Calculated properties

With PET-OMat-S (machine-learned potential), we obtain for rhombohedral Cd1 P2 Ru1 (R3m) a ΔHf of 0.04 eV/atom. Calculations on rhombohedral Ge3 Si5 (R3m) with PBEsol yield a ΔHf of 0.01 eV/atom. With WC, we obtain for rhombohedral Mg1 Mn4 O8 (R-3m) a ΔHf of -2.02 eV/atom. With LDA, we obtain for monoclinic Cr1 Mn1 O7 V2 (C2) a ΔHf of -2.51 eV/atom. With optB88-vdW, we obtain for rhombohedral Mg7 S4 Se3 (R3m) a ΔHf of -1.56 eV/atom. With PBE+D3(BJ), we obtain for trigonal Se1 Sn2 Te3 (P3m1) a ΔHf of -0.10 eV/atom. Calculations on orthorhombic LaAs2 (lanthanum diarsenide) (Cmce) with MACE-MPA-0 (machine-learned potential) yield a ΔHf of -1.01 eV/atom. Calculations on RuCuAl4 (P4/mmm) with PBEsol yield a ΔHf of -0.27 eV/atom. With PBEsol, we obtain for trigonal Cd1 Mo1 O6 Si1 (P312) a ΔHf of -2.06 eV/atom. Calculations on rhombohedral Ge1 O6 Sn1 Zn2 (R3) with PBEsol (remark: doubtful: it includes the strain energy of another functional's geometry) yield a ΔHf of -1.63 eV/atom. With LDA, we obtain for B2 NiMn (Pm-3m) a ΔHf of 0.17 eV/atom. Calculations on Co4NiSi10 (I4/m) with PBEsol yield a ΔHf of -0.56 eV/atom. With PBE+U, we obtain for monoclinic B3 F12 Mn1 Rb1 (Cm) a ΔHf of -3.20 eV/atom. Calculations on orthorhombic Bi3 In1 O4 Se2 (Amm2) with PBEsol yield a ΔHf of -1.04 eV/atom. With PET-OMat-S (machine-learned potential), we obtain for Zn6SSe5 (P3m1) a ΔHf of -0.72 eV/atom. Calculations on monoclinic Ag1 H4 O4 Sb1 (P2/m) with vdW-DF2 (remark: doubtful: it includes the strain energy of another functional's geometry) yield a ΔHf of -0.86 eV/atom. Calculations on CsSrCl3 (P1) with PET-OMat-S (machine-learned potential) (remark: doubtful) yield a ΔHf of -2.47 eV/atom. With PBE, we obtain for orthorhombic Ir1 O8 Ta2 Ti1 (Imm2) a ΔHf of -2.37 eV/atom. Calculations on AlScN2 (C2/m) with PBE yield a ΔHf of -1.67 eV/atom. Calculations on hexagonal Au2 Cu1 Sn1 (P-6m2) with rSCAN (remark: doubtful: it includes the strain energy of another functional's geometry) yield a ΔHf of 0.07 eV/atom. With r²SCAN+D3(BJ), we obtain for monoclinic Mo3 S6 Se2 W1 (Cm) a ΔHf of -0.96 eV/atom. Calculations on rhombohedral H6 La1 Sc1 (R-3m) with PBE yield a ΔHf of -0.45 eV/atom. Calculations on trigonal Ge1 Hf1 O4 (P312) with LAK (remark: doubtful: it includes the strain energy of another functional's geometry) yield a ΔHf of -2.67 eV/atom. Calculations on orthorhombic Mg1 O4 Zn3 (Pmn21) with PBE yield a ΔHf of -1.75 eV/atom.